Computed values

formula; space group; case; theory; remark; result
AsLi2O6Ta; R3; -; CHGNet 0.3.0+D3(BJ) (machine-learned potential); -; minimum optical phonon frequency ω_min at the Γ point (imaginary modes negative) 91.45 cm⁻¹
Br6K5Rb; C2/m; -; PBEsol; -; minimum optical phonon frequency ω_min at the Γ point (imaginary modes negative) 54.33 cm⁻¹
Ge3Si2Sn; Imm2; -; PBEsol; -; minimum optical phonon frequency ω_min at the Γ point (imaginary modes negative) 61.49 cm⁻¹
AlAs3Ga2; Imm2; under biaxial strain of +1.6% in the (001) plane, other dimensions fixed; CHGNet 0.3.0 (machine-learned potential); -; minimum optical phonon frequency ω_min at the Γ point (imaginary modes negative) 48.87 cm⁻¹
zinc blende BP; -; +3% axial strain in the [111] direction; r2SCAN; -; minimum optical phonon frequency ω_min at the Γ point (imaginary modes negative) 770.7 cm⁻¹
Cr4MgSe8; R3m; -; MACE-MPA-0 (machine-learned potential); doubtful; minimum optical phonon frequency ω_min at the Γ point (imaginary modes negative) 58.63 cm⁻¹
Na3NbS4; P-43m; -; PBEsol; doubtful; minimum optical phonon frequency ω_min at the Γ point (imaginary modes negative) -31.87 cm⁻¹
S2SeZn3; P3m1; under biaxial strain of +3.6% in the (0001) plane, other dimensions fixed; PBEsol; -; minimum optical phonon frequency ω_min at the Γ point (imaginary modes negative) 42.38 cm⁻¹
HfMoN2; P-6m2; -; vdW-DF-cx; -; minimum optical phonon frequency ω_min at the Γ point (imaginary modes negative) 104.5 cm⁻¹
AlGaO3; R3c; +2% biaxial strain in the (11-20) plane; PBEsol; -; "minimum optical phonon frequency ω_min at the Γ point (imaginary modes negative) 177.7 cm⁻¹; average ε∞ 3.856; long-wavelength refractive index n∞ averaged over polarisation directions 1.964"
PtRu2Ta; Fm-3m; -; PBEsol; -; minimum optical phonon frequency ω_min at the Γ point (imaginary modes negative) 113.3 cm⁻¹
InTe; P63/mmc; -2.4% biaxial strain in the (0001) plane; PBE+D3(BJ); -; minimum optical phonon frequency ω_min at the Γ point (imaginary modes negative) 17.65 cm⁻¹
LiPS4Zn; I-4; at 1 GPa; PBE; -; "minimum optical phonon frequency ω_min at the Γ point (imaginary modes negative) 82.43 cm⁻¹; average ε∞ 4.900; long-wavelength refractive index n∞ averaged over polarisation directions 2.213; birefringence (ne − no) 0.027"
Mg2CdZnO4; P3m1; +2% biaxial strain in the (11-20) plane; PBEsol; -; minimum optical phonon frequency ω_min at the Γ point (imaginary modes negative) 53.17 cm⁻¹
CO6Si2; C222; -; MACE-MPA-0+D3(BJ) (machine-learned potential); -; minimum optical phonon frequency ω_min at the Γ point (imaginary modes negative) -168.4 cm⁻¹
Al2CoCu; P4/mmm; at 8 GPa; EAM (force field); -; minimum optical phonon frequency ω_min at the Γ point (imaginary modes negative) 170.1 cm⁻¹
Cr4C3N; Pm-3m; -; PBEsol; not the ground state; minimum optical phonon frequency ω_min at the Γ point (imaginary modes negative) 161.1 cm⁻¹
ordered In0.5Ga0.5Sb; P3m1; -; PET-OMat-S (machine-learned potential); -; minimum optical phonon frequency ω_min at the Γ point (imaginary modes negative) 31.58 cm⁻¹
LiAg3O2; Pn-3m; -; MACE-MPA-0 (machine-learned potential); -; minimum optical phonon frequency ω_min at the Γ point (imaginary modes negative) -146.4 cm⁻¹
t-Te; -; -; PBE; -; minimum optical phonon frequency ω_min at the Γ point (imaginary modes negative) 82.18 cm⁻¹
Al2GaMn2Si; P4mm; -; PET-OMat-S (machine-learned potential); -; minimum optical phonon frequency ω_min at the Γ point (imaginary modes negative) 139.6 cm⁻¹
CuInS2; P3m1; with the lattice vectors of CuInSe2; LDA; -; minimum optical phonon frequency ω_min at the Γ point (imaginary modes negative) 54.80 cm⁻¹
O6SnSr2Ti; P4/mbm; with the lattice vectors of Sr2HfSnO6; PBE; -; "minimum optical phonon frequency ω_min at the Γ point (imaginary modes negative) -261.5 cm⁻¹; average ε∞ 5.381; long-wavelength refractive index n∞ averaged over polarisation directions 2.320"
CdN2Si; P3m1; -; PET-OMAD-S (machine-learned potential); -; minimum optical phonon frequency ω_min at the Γ point (imaginary modes negative) 118.7 cm⁻¹
AlInO3; R3m; under biaxial strain of -2.25% in the (10-10) plane, other dimensions fixed; PBE; -; minimum optical phonon frequency ω_min at the Γ point (imaginary modes negative) 184.4 cm⁻¹
BaCaMg4Sb4; P2/m; -; PET-OMat-S (machine-learned potential); -; minimum optical phonon frequency ω_min at the Γ point (imaginary modes negative) 61.13 cm⁻¹
CoPtSi2; P4/mmm; -; PET-OMat-S (machine-learned potential); doubtful: it relaxed to a cell whose proportions differ from the given one's by over 8%; minimum optical phonon frequency ω_min at the Γ point (imaginary modes negative) 45.16 cm⁻¹
NiV2; Fm-3m; at 3 GPa; MEAM (force field); -; minimum optical phonon frequency ω_min at the Γ point (imaginary modes negative) 214.9 cm⁻¹
C2Sr-I; -; -; PBEsol+D4; -; minimum optical phonon frequency ω_min at the Γ point (imaginary modes negative) 200.6 cm⁻¹
Ba3Mo2O7; I4/mmm; -; PET-OMat-S (machine-learned potential); -; minimum optical phonon frequency ω_min at the Γ point (imaginary modes negative) 70.50 cm⁻¹
MoO6Te; P4/mbm; -; LDA; -; minimum optical phonon frequency ω_min at the Γ point (imaginary modes negative) -319.0 cm⁻¹
HfYZr2; P3m1; -; MACE-MPA-0 (machine-learned potential); -; minimum optical phonon frequency ω_min at the Γ point (imaginary modes negative) 20.34 cm⁻¹